Calculated properties

According to GGA-PBE, hcp Y [P63/mmc] (-1.2% biaxial strain in the (0001) plane) has a minimum optical phonon frequency ω_min at the Γ point (imaginary modes negative) of 84.69 cm-1.